compound  symmetry  system  functional  remark  result
near-interface Al dangling bond back-bonded to three N for Si₃N₄ on polar Al₀.₂₅Ga₀.₇₅N faces  -  0.7 Å into the Al0.25Ga0.75N from interface 1, the metal face, (0001), of Al0.25Ga0.75N against Si3N4, total charge 0, reaction: Al• + H2 → Al-H + H  HISS  one path at one site in one model; the H2 is bound to the site; the released atom ends up bonded, not free; not checked against measurements  initial-state energy on the reaction path, measured from the bare neutral dangling bond and isolated H₂ 0.55 eV; transition-state energy relative to the isolated neutral dangling bond and gas-phase H₂ 1.05 eV; energy of the final state with respect to the neutral dangling bond plus free H₂ -0.33 eV; E(separated products) − E(separated reactants) 0.79 eV
elementary step RuO(OH)* + * → RuO₂* + H* on Ru(0001)  -  -  harmonic transition-state theory on rev-vdW-DF2  this method missed its lab check on barriers  lg(k_fwd/s⁻¹) at 200 °C 4.5; lg(k_fwd/s⁻¹) at 300 °C 6.1; lg(k_fwd/s⁻¹) at 400 °C 7.1; log10 of the reverse reaction rate per site in s⁻¹ at unit coverages and 300 °C 5.2
quartz (SiO₂)  No. 154  complex formed by an O vacancy and a P-for-Si substitution (V(O)–P(Si)), net spin 0 μB at charge +1 and 1 μB at charge 0, in a metastable form at charge 0  DD-r²SCAN  such values missed their lab check  vertical transition energy for radiative electron capture, initial charge state +1 0.74 eV; vertical optical ionization energy, electron to the conduction band, initial charge state 0 5.67 eV; vertical photoluminescence energy for hole capture at charge 0 4.91 eV; vertical absorption energy for exciting a valence band electron to the defect at charge +1 9.84 eV
cyclo[CCH(O)CHCHCHCH]* + * → cyclo[CCH(O)CCHCHCH]* + H* over Mo(111)  -  -  RPBE//rev-vdW-DF2  -  intrinsic activation energy of the surface step, from the adsorbed reactant 0.81 eV